Relaxed structures from a DFT study of the gas-phase oxidative addition IrCp + CH3CH2I → Ir(C2H5)CpI

They can include metastable forms and fragments. Learned potentials proposed many of the starting structures.

A free molecule (7 C, 10 H, 1 I and 1 Ir atoms, singlet), relaxed in ωB97X-D3(BJ):
19
pbc="F F F"
Ir -0.834 0.092 0.099
C -0.171 -1.612 1.058
H -0.765 -2.453 0.655
H -0.494 -1.536 2.112
C 1.321 -1.929 0.979
H 1.566 -2.863 1.515
H 1.932 -1.129 1.43
H 1.657 -2.056 -0.063
C -0.874 2.25 -0.468
H -1.583 2.963 -0.049
C -1.054 1.483 -1.625
H -1.927 1.489 -2.276
C 0.08 0.574 -1.742
H 0.225 -0.153 -2.54
C 1.011 0.866 -0.694
H 1.981 0.401 -0.535
C 0.368 1.823 0.158
H 0.776 2.226 1.085
I -3.216 -0.438 0.901

The reactants' complex (7 C, 10 H, 1 I and 1 Ir atoms, triplet), relaxed in ωB97X-D3(BJ):
19
pbc="F F F"
Ir 0.232 0.53 0.007
C 1.92 1.956 0.574
H 2.211 2.215 1.592
C 2.455 0.877 -0.197
H 3.227 0.179 0.124
C 1.803 0.885 -1.474
H 2.017 0.216 -2.307
C 0.875 1.987 -1.491
H 0.264 2.298 -2.337
C 0.959 2.654 -0.223
H 0.399 3.539 0.075
C -1.832 -2.718 0.129
H -1.068 -3.375 0.571
H -1.354 -2.133 -0.673
H -2.618 -3.349 -0.319
C -2.443 -1.8 1.169
H -3.212 -1.139 0.75
H -2.858 -2.339 2.031
I -0.977 -0.481 2.001

A free molecule (7 C, 10 H, 1 I and 1 Ir atoms, singlet), relaxed in ωB97X-D3(BJ):
19
pbc="F F F"
Ir 0.017 0.016 -0.397
C 0.624 -1.949 -0.312
H 1.31 -2.29 -1.094
H 0.922 -2.289 0.688
C -0.825 -2.086 -0.627
H -1.049 -2.517 -1.613
H -1.367 -1.002 -0.849
H -1.462 -2.493 0.167
C -1.059 1.723 0.598
H -2.124 1.931 0.501
C -0.454 0.838 1.574
H -0.975 0.32 2.378
C 0.961 0.853 1.36
H 1.705 0.307 1.94
C 1.226 1.664 0.207
H 2.202 1.878 -0.225
C -0.041 2.228 -0.233
H -0.176 2.874 -1.098
I 0.565 -0.005 -2.966
